Simulation summary

Q: What does DFT (r2SCAN) give for Bi on Si's site in beta-Si3N4 in P63/m (in its lowest form at each charge) (remark: not checked against measurements)?
A: The lowest principal value of the elastic dipole (positive if it expands the crystal) (charge -1, Fermi level at the valence band top) is 8.2 eV, the middle principal value of the elastic dipole (positive if it expands the crystal) (charge -1, Fermi level at the valence band top) is 8.5 eV and the highest principal value of the elastic dipole (positive if it expands the crystal) (charge -1, Fermi level at the valence band top) is 34.7 eV.

Q: What does DFT (r2SCAN) give for a molybdenum substitutional on gallium in wurtzite gallium nitride (in its lowest form at each charge) (remark: not checked against measurements)?
A: The lowest principal value of the elastic dipole (positive if it expands the crystal) (charge +2, Fermi level at the valence band top) is 1.6 eV, the middle principal value of the elastic dipole (positive if it expands the crystal) (charge +2, Fermi level at the valence band top) is 9.6 eV and the highest principal value of the elastic dipole (positive if it expands the crystal) (charge +2, Fermi level at the valence band top) is 11.0 eV.

Task: estimate the DD-r2SCAN result for an interstitial hydrogen atom complexed with an interstitial hydrogen atom in zinc-blende cadmium telluride (in its lowest form at each charge) (remark: not checked against measurements).
Answer: lowest principal value of the elastic dipole (positive if it expands the crystal) (charge 0) 1.2 eV, middle principal value of the elastic dipole (positive if it expands the crystal) (charge 0) 1.6 eV and highest principal value of the elastic dipole (positive if it expands the crystal) (charge 0) 1.6 eV

Q: What does DD-r2SCAN give for an oxygen vacancy complexed with a chlorine substitutional on oxygen in baddeleyite (zirconia) (in its lowest form at each charge) (remark: not checked against measurements)?
A: The lowest principal value of the elastic dipole (positive if it expands the crystal) (charge +3, Fermi level at the valence band top) is 6.9 eV, the middle principal value of the elastic dipole (positive if it expands the crystal) (charge +3, Fermi level at the valence band top) is 11.2 eV and the highest principal value of the elastic dipole (positive if it expands the crystal) (charge +3, Fermi level at the valence band top) is 17.4 eV.

Q: What does DD-r2SCAN give for a fluorine substitutional on oxygen in m-hafnium oxide (in its lowest form at each charge) (remark: not checked against measurements)?
A: The lowest principal value of the elastic dipole (positive if it expands the crystal) (charge -1, Fermi level at the valence band top) is 0.3 eV, the middle principal value of the elastic dipole (positive if it expands the crystal) (charge -1, Fermi level at the valence band top) is 3.9 eV and the highest principal value of the elastic dipole (positive if it expands the crystal) (charge -1, Fermi level at the valence band top) is 12.3 eV.

Task: estimate the hybrid DFT (HSE06) result for a silicon substitutional on indium in CuAu-type InGaAs₂ (an ordered alloy, in its lowest form at each charge) (remark: not checked against measurements).
Answer: lowest principal value of the elastic dipole (positive if it expands the crystal) (charge +1, Fermi level at the valence band top) -8.2 eV, middle principal value of the elastic dipole (positive if it expands the crystal) (charge +1, Fermi level at the valence band top) -4.1 eV and highest principal value of the elastic dipole (positive if it expands the crystal) (charge +1, Fermi level at the valence band top) -4.1 eV

Task: estimate the hybrid DFT (HSE06) result for interstitial Au in wurtzite AlN in P63mc (in the lowest form on its migration path) (remark: a rival form or path lies close; not checked against measurements).
Answer: lowest principal value of the elastic dipole (positive if it expands the crystal) (charge -1, Fermi level at the valence band top) 26.0 eV, middle principal value of the elastic dipole (positive if it expands the crystal) (charge -1, Fermi level at the valence band top) 30.8 eV and highest principal value of the elastic dipole (positive if it expands the crystal) (charge -1, Fermi level at the valence band top) 38.9 eV

Task: estimate the hybrid DFT (HSE06) result for an interstitial calcium atom in HZO in Pc (an ordered alloy, in the lowest form on its migration path) (remark: depends on the cell's size; a rival form or path lies close; not checked against measurements).
Answer: lowest principal value of the elastic dipole (positive if it expands the crystal) (charge +2, Fermi level at the valence band top) 24.4 eV, middle principal value of the elastic dipole (positive if it expands the crystal) (charge +2, Fermi level at the valence band top) 26.8 eV and highest principal value of the elastic dipole (positive if it expands the crystal) (charge +2, Fermi level at the valence band top) 31.4 eV

Q: What does hybrid DFT (HSE06) give for an oxygen vacancy complexed with a boron substitutional on silicon in zircon-type hafnium silicate (in its lowest form at each charge) (remark: the supercell may bias an open shell's anisotropy; not checked against measurements)?
A: The lowest principal value of the elastic dipole (positive if it expands the crystal) (charge 0) is -12.3 eV, the middle principal value of the elastic dipole (positive if it expands the crystal) (charge 0) is -7.8 eV and the highest principal value of the elastic dipole (positive if it expands the crystal) (charge 0) is -3.2 eV.

Q: What does DD-r2SCAN give for a copper substitutional on zinc in sphalerite (zinc sulfide) (in its lowest form at each charge) (remark: not checked against measurements)?
A: The lowest principal value of the elastic dipole (positive if it expands the crystal) (charge 0) is -3.3 eV, the middle principal value of the elastic dipole (positive if it expands the crystal) (charge 0) is -0.2 eV and the highest principal value of the elastic dipole (positive if it expands the crystal) (charge 0) is -0.2 eV.

Task: estimate the DFT (PBEsol) result for a titanium substitutional on cobalt in fluorite-type cobalt disilicide (remark: not checked against measurements).
Answer: lowest principal value of the elastic dipole (positive if it expands the crystal) 0.5 eV, middle principal value of the elastic dipole (positive if it expands the crystal) 18.3 eV and highest principal value of the elastic dipole (positive if it expands the crystal) 18.3 eV

Task: estimate the hybrid DFT (HSE06) result for a zinc substitutional on silicon in α-quartz silica in P3₂21 (in its lowest form at each charge) (remark: not checked against measurements).
Answer: lowest principal value of the elastic dipole (positive if it expands the crystal) (charge -2, Fermi level at the valence band top) 0.1 eV, middle principal value of the elastic dipole (positive if it expands the crystal) (charge -2, Fermi level at the valence band top) 0.2 eV and highest principal value of the elastic dipole (positive if it expands the crystal) (charge -2, Fermi level at the valence band top) 6.8 eV